Within GGA-PBEsol, PtPdGeSi [Pm, no. 6] is found to have a min. Si–1NN distance of 2.404 angstrom and a maximum first-shell bond length around silicon of 2.905 angstrom.
Within GGA-PBEsol, PdNiSi2 [P21/m, no. 11] is found to have a min. Si–1NN distance of 2.296 angstrom and a maximum first-shell bond length around silicon of 2.737 angstrom.